DFT results

Ag2Cu3Al8 in Cmmm by MACE-MPA-0 (machine-learned potential) (remark: without LO-TO splitting) -> highest-frequency Γ mode without LO–TO splitting 305 cm-1
Fe5Zn in Cmmm by MACE-MPA-0 (machine-learned potential) (remark: without LO-TO splitting) -> highest-frequency Γ mode without LO–TO splitting 275 cm-1
titanium vanadium arsenide (TiVAs) in P4/nmm, tetragonal by MACE-MPA-0 (machine-learned potential) (remark: without LO-TO splitting) -> highest-frequency Γ mode without LO–TO splitting 258 cm-1
Cs2OsCl5Br in I4mm, tetragonal by SevenNet-l3i5 (machine-learned potential) (remark: without LO-TO splitting) -> highest-frequency Γ mode without LO–TO splitting 299 cm-1